Calculated properties

r²SCAN+rVV10 gives a single Co atom adsorbed at the B step edge (triangular microfacet) of Cu(111) (remark: this method missed its lab check on barriers) an E<sub>a</sub> for hopping on the upper terrace of 0.034 eV, an E<sub>a</sub> for hopping along the step foot of 0.351 eV, an activation energy for hopping down over the step edge, starting at the upper edge of 0.615 eV, a ΔE<sub>ES</sub> for the hopping mechanism, E<sub>TS</sub>(descent) − E<sub>TS</sub>(terrace) of 0.581 eV, an activation energy for step descent via the exchange mechanism, starting at the upper edge of 0.148 eV and an Ehrlich–Schwöbel barrier via atomic exchange (saddle-point energy at the step minus that on the terrace) of 0.114 eV.